DFT results

r²SCAN predicts that a self-trapped electron in Cu₂In₂SeS₃ (C2, No. 5) (remark: no self-trapped carrier was found) has a trapping energy of 0.00 eV.
r²SCAN gives Na on Ca's site next to Y on Ca's site in CaF2 (Fm-3m) (remark: the host may rearrange around Na_Ca–Y_Ca(-2)) a metastable transition level above valence band (-1/-2) of 8.04 eV.
r²SCAN gives the (110) surface of Ba3Ga10GeO20 (C2/m) (ending in O over BaGa2O2, from the bulk band edges) an electron affinity of 2.62 eV.
HSE06 predicts that S on O's site in BaTe2O6 (Cmcm) (site 4c at 0 0.73 0.25) has a transition level above valence band (+2/0) of 1.12 eV and a transition level below conduction band (+2/0) of 2.21 eV.
r²SCAN predicts that the (001) surface plane of La₅Sn₂O₁₂ (C2/m, No. 12) (terminated by La over 2 O) has a work function of 3.42 eV.
r2SCAN with HSE06 band edges predicts that the point defect La_Sr in SrCa₃O₄ (Pm3̄m, No. 221) has a transition level above valence band (+1/0) of 5.00 eV and a transition level below conduction band (+1/0) of 0.03 eV.
r2SCAN+rVV10 with HSE06 band edges gives the point defect Sc_Mg in trimagnesium diantimonide (P3̄m1, No. 164) (site 1a at 0 0 0, in the growth that favours it most) a formation energy with Fermi level at valence band top (charge +1) of -0.23 eV, a formation energy with Fermi level at valence band top (charge 0) of 0.34 eV and a formation energy with Fermi level at valence band top (charge -1) of 1.08 eV.
HSE06 predicts that Ge_Al–V_O in α-aluminium oxide (R3̄c, No. 167) (remark: Ge_Al–v_O can rearrange into a lower defect) has a binding energy (positive if they attract) (Fermi level at the valence band's top) of -0.91 eV, a binding energy (positive if they attract) (Fermi level at mid-gap) of 1.95 eV and a binding energy (positive if they attract) (between neutral defects) of 2.19 eV.